Simulation summary

We ran transition-state theory on CCSD(T)//PBE0-D3(BJ) with Lindemann falloff on the gas-phase reaction Zn(C2H5)Cl → ZnHCl + C2H4 (remark: the same calculation in ωB97M-V missed its lab check on main-group rates) and found that its log10(k/s⁻¹) at 300 °C and 100 Pa N2 is -7.0.
We ran rev-vdW-DF2 + harmonic transition-state theory on inward diffusion of N at the Pt(111) surface (2.1 N atoms/nm², from its most stable site on the surface to that up to 2.15 Å deep) and found that its log10 of the rate coefficient in 1/s at 200 °C is 3.6, its log10 of the rate coefficient in 1/s at 300 °C is 5.2 and its log10 of the rate coefficient in 1/s at 400 °C is 6.4.
We ran transition-state theory on PBE0-D3(BJ) with Lindemann falloff on the gas-phase reaction BHF2 → BF + HF (remark: the same calculation in ωB97M-V missed its lab check on main-group rates) and found that its log10(k/s⁻¹) at 300 °C and 100 Pa N2 is -26.3.
When the gas-phase reaction SiH3OC(CF3)(CHC(CF3)(O)) → SiHOC(CF3)(CHC(CF3)(O)) + H2 is calculated with transition-state theory on r2SCAN-D4//ωB97M-V with Lindemann falloff (remark: the same calculation in ωB97M-V missed its lab check on main-group rates), the log10(k/s⁻¹) at 300 °C and 100 Pa N2 is -8.5.
We ran RPBE + harmonic transition-state theory on rescaled rev-vdW-DF2 geometries and vibrations on inward diffusion of O at the Al-terminated RuAl(100) surface (1.4 O atoms/nm², from its most stable site up to 2.15 Å deep to that 2.15 to 4.3 Å deep) (remark: not checked against measurements) and found that its log10 of the rate coefficient in 1/s at 200 °C is 3.2, its log10 of the rate coefficient in 1/s at 300 °C is 4.9 and its log10 of the rate coefficient in 1/s at 400 °C is 6.1.
We ran transition-state theory on r2SCAN+rVV10 on the reaction Si-O + HCl → Si-Cl + H-O of one molecule with one Si-O bond in Si36F8O68 model of FSG (SiOF) containing 7 atom % F (for one 1.63 Å Si–O bond chosen for its low-energy transition state, attacked Si coordinated by 4 O, leaving O by 2 Si, Si–O–Si angle 132°) (remark: not checked against measurements; the glass is a bond-switching model; may be several orders of magnitude too high; the highest of 2 saddles; rough, as the saddle's unstable mode wasn't resolved; no tunnelling or back reaction) and found that its log10 of the reaction rate constant k in s⁻¹ at 25 °C, starting from the molecular precursor state beside the bond is -12.5 and its log10 of the reaction rate per bond in s⁻¹ at 25 °C, in equilibrium with the gas at 1 bar is -12.5.
When the reaction Si-C + H2 → Si-H + H-C of one molecule with one Si-C bond in Si28B24N54C8H10 model of amorphous SiBCN with 8 at.% hydrogen (a single typical 1.96 Å bond between the attacked Si (bound to 3 N, 1 C) and the leaving C (bound to 1 B, 3 Si, angles to the bond 80°, 108°, 134°)) is calculated with transition-state theory on r2SCAN+rVV10 (remark: not checked against measurements; the glass is a bond-switching model; other bonds change too; this glass's gap and easiest reactions may be those of defects; may be several orders of magnitude too high; no tunnelling or back reaction), the log10 of the reaction rate constant k in s⁻¹ at 25 °C, starting from the molecular precursor state beside the bond is 10.5 and the log10 of the reaction rate per bond in s⁻¹ at 25 °C, in equilibrium with the gas at 1 bar is -42.5.
When O penetration into RhAl(110) (Al/Rh termination) (5.3 at./nm² of adsorbed O (4 per simulation cell), surface-to-subsurface migration of the weakest-bound atom between its most stable sites, final depth up to 2.15 Å, others as surface spectators) is calculated with RPBE + harmonic transition-state theory on rescaled rev-vdW-DF2 geometries and vibrations (remark: not checked against measurements), the log10 of the rate coefficient in 1/s at 200 °C is -12.8, the log10 of the rate coefficient in 1/s at 300 °C is -8.3 and the log10 of the rate coefficient in 1/s at 400 °C is -5.2.
When the gas-phase reaction Al(CH3CH(CH2)CH3)2(hfac) → Al(CH3CH(CH2)CH3)(hfac)(CH3) + CH3CHCH2 (hfac: hexafluoroacetylacetonate) is calculated with transition-state theory on ωB97M-V//PBE0-D3(BJ) with Lindemann falloff (remark: this method missed its lab check on main-group rates), the log10(k/s⁻¹) at 300 °C and 100 Pa N2 is -7.5.
We ran transition-state theory on r2SCAN+rVV10 on the reaction Si-C + H2 → Si-H + H-C of one molecule with one Si-C bond in silicon oxycarbide (amorphous, 9 at% C, 0 at% H, model formula Si42C10O64) (for a single site chosen for its low-energy transition state, bond length 2.05 Å, the Si under attack bound to 2 O and 2 C and the departing C to 4 Si, Si–C–Si angles to the bond 100°, 101° and 113°) (remark: not checked against measurements; the glass is a bond-switching model; other bonds change too; may be several orders of magnitude too high; no tunnelling or back reaction) and found that its log10 of the reaction rate constant k in s⁻¹ at 25 °C, starting from the molecular precursor state beside the bond is -18.6 and its log10 of the reaction rate per bond in s⁻¹ at 25 °C, in equilibrium with the gas at 1 bar is -19.6.
When H migration (inward) at tetragonal WSi2(112) (Si termination) (the most weakly bound atom of an adsorbed layer of 9.7 H atoms/nm² (8 per cell), with the others left on the surface, from its most stable site on the surface to that up to 2.15 Å deep, no tunneling) is calculated with rev-vdW-DF2 + harmonic transition-state theory (remark: not checked against measurements), the log10 of the rate coefficient in 1/s at 200 °C is -4.2, the log10 of the rate coefficient in 1/s at 300 °C is -1.2 and the log10 of the rate coefficient in 1/s at 400 °C is 0.9.
We ran transition-state theory on ωB97M(2)//PBE0-D3(BJ) with Lindemann falloff on the gas-phase reaction cyclo[CH(SiCl3)CHCHCHCH] → cyclo[C(SiCl2)CHCHCHCH] + HCl (remark: the same calculation in ωB97M-V missed its lab check on main-group rates; the saddle lies below the separated products) and found that its log10(k/s⁻¹) at 300 °C and 100 Pa N2 is -13.6.
We ran RPBE + harmonic transition-state theory on rescaled rev-vdW-DF2 geometries and vibrations on outward diffusion of F at the Si-terminated C54-TiSi2(111) surface (axes a < b < c, the most weakly bound atom of an adsorbed layer of 10.3 F atoms/nm² (7 per cell), with the others left on the surface, from its most stable site up to 2.15 Å deep to that on the surface) (remark: not checked against measurements; the clean surface is partly reconstructed; the layer reconstructs the surface, and other reconstructions may be lower; a whole plane shifted sideways, so it may depend on the slab's size; the saddle leads to a state with a displaced host atom) and found that its log10 of the rate coefficient in 1/s at 200 °C is 11.1, its log10 of the rate coefficient in 1/s at 300 °C is 11.4 and its log10 of the rate coefficient in 1/s at 400 °C is 11.7.
We ran RPBE + harmonic transition-state theory on rescaled rev-vdW-DF2 geometries and vibrations on diffusion of subsurface H toward the Al/Sc-terminated Al3Sc(111) surface (H coverage 1.1 nm⁻², lowest-energy subsurface site (depth ≤ 2.15 Å) → lowest-energy adsorption site, no tunneling correction) (remark: not checked against measurements; almost no barrier, so only a formal rate) and found that its log10 of the rate coefficient in 1/s at 200 °C is 13.0, its log10 of the rate coefficient in 1/s at 300 °C is 13.1 and its log10 of the rate coefficient in 1/s at 400 °C is 13.1.
We ran transition-state theory on ωB97M(2)//PBE0-D3(BJ) with Lindemann falloff on the gas-phase reaction Al(EtCp) → Al(CH3) + cyclo[C(CH2)CHCHCHCH] (remark: the same calculation in ωB97M-V missed its lab check on main-group rates) and found that its log10(k/s⁻¹) at 300 °C and 100 Pa N2 is -11.9.
We ran r2SCAN+rVV10 + harmonic transition-state theory on rescaled rev-vdW-DF2 geometries and vibrations on outward hopping of N at the Si termination of TaSi2(10-12) (1.0 N atoms/nm², from the most stable subsurface site within 2.15 Å of the surface to the most stable surface site) (remark: not checked against measurements) and found that its log10 of the rate coefficient in 1/s at 200 °C is 7.1, its log10 of the rate coefficient in 1/s at 300 °C is 8.2 and its log10 of the rate coefficient in 1/s at 400 °C is 8.9.